BeMg3S2Se2 (space group R3m), -2.25% biaxial strain in the (10-10) plane, other dimensions held; PET-OMAD-S (machine-learned potential); strain energy Es 9.604 meV atom⁻¹; mean in-plane normal stress in the tension-positive convention -3.280 GPa
HfGeO₄ (space group Cmmm, no. 65), -1.2% equibiaxial strain in (100); WC; strain energy Es 5.184 meV atom⁻¹; mean in-plane normal stress in the tension-positive convention -6.401 GPa
Sc₂Ru₃Co (space group R-3m, no. 166), +1% [0001] uniaxial strain; PBEsol; strain energy Es 1.082 meV atom⁻¹; uniaxial normal stress (compression negative) 2.375 GPa
ZrTaNb (space group P3m1, no. 156), -2.4% equibiaxial strain in (0001); SevenNet-0 (machine-learned potential); strain energy Es 10.49 meV atom⁻¹; mean in-plane normal stress in the tension-positive convention -4.069 GPa
alpha-Bi2SeO5 (space group Aem2), +1.8% shear strain between [001] and [100]; MACE-MPA-0+D3(BJ) (machine-learned potential); strain energy Es 0.457 meV atom⁻¹; shear stress component 0.505 GPa
In₃Ga₃PSb₅ (space group Pm, no. 6), +0.8% [001] uniaxial strain; PET-MAD-S 1.6 (machine-learned potential); strain energy Es 0.500 meV atom⁻¹; uniaxial normal stress (compression negative) 0.657 GPa
ordered Hg₀.₂₅Cd₀.₇₅S₀.₈₇₅Se₀.₁₂₅ (space group P3m1, no. 156), +2% (11-20) biaxial strain, out-of-plane dimension fixed; PET-OMAD-S (machine-learned potential); strain energy Es 7.781 meV atom⁻¹; mean in-plane normal stress in the tension-positive convention 2.374 GPa
8H-SiC (space group P63mc), +3.6% shear strain between [11-20] and [1-100]; PET-OMAD-S+D3(BJ) (machine-learned potential); strain energy Es 7.270 meV atom⁻¹; shear stress component 6.381 GPa
hexagonal delafossite ScCuO₂, +1.2% [1-100]/[11-20] shear strain; PBEsol; strain energy Es 0.422 meV atom⁻¹; shear stress component 0.878 GPa
ZnBi₂ (space group P-3m1, no. 164), +5.4% [1-100]/[0001] shear strain; r2SCAN (remark: doubtful); strain energy Es -6.822 meV atom⁻¹
Al₄CO₄ (space group Cmc2₁, no. 36), +0.5% [001] uniaxial strain; MACE-MPA-0 (machine-learned potential); strain energy Es 0.149 meV atom⁻¹; uniaxial normal stress (compression negative) 0.764 GPa
RbSeO₂F (space group P2₁/m, no. 11), +1.6% equibiaxial strain in (001); PBEsol; strain energy Es 0.898 meV atom⁻¹; mean in-plane normal stress in the tension-positive convention 0.671 GPa